Calculated properties

Compound & Space group & Functional & Result \\
\hline
Nb2FeNiSn2 & I-42d & HSE06 hybrid DFT & density 8.607 g/cm³; mean distance to the nearest neighbour 2.524 Å; lattice constant a 5.923 Å; lattice constant c 11.83 Å; mean distance from Ni to its 8 nearest neighbours 2.578 Å \\
CuPt3RuTa & R3m, no. 160 & GGA-PBEsol & density 17.20 g/cm³; mean distance to the nearest neighbour 2.497 Å; lattice constant a 5.198 Å; lattice constant c 11.53 Å; mean distance from Cu to its 6 nearest neighbours 2.437 Å; mean distance from Pt to its 6 nearest neighbours 2.545 Å \\